Simulation summary

Calculations on Zr4N3 (space group R-3m) with DFT (PBEsol) yield a formation enthalpy of -1.69 eV per atom.
Calculations on NaLuO2 (space group P63/mmc) (-1% uniaxial strain along [1-100]) with r2SCAN meta-GGA yield an a-axis length of 3.284 Å, a c lattice constant of 11.19 Å, a volumetric mass density of 7.261 g/cc, an average distance from each atom to its closest neighbor of 2.291 Å, a shortest O–neighbor distance in the first coordination shell of 2.225 Å and a longest O bond length in the first coordination shell of 2.514 Å.